Task: estimate the DFT-HSE06 result for the (101) surface plane of Sr₂Sb₂Te [I4/mmm] (d_slab = 16.6 Å) (remark: doubtful: it includes the strain energy of another functional's geometry).
Answer: surface energy per unit area 0.34 J/m^2

Q: What does DFT-PBEsol give for Ta₂CrFe [Pm3̄m]?
A: The N(E) within ~0.4 eV of EF is 0.720 states/eV per atom, the spin polarization ratio near the Fermi energy is 8.75 % and the highest spin moment of any atom is 0.502 μ_B.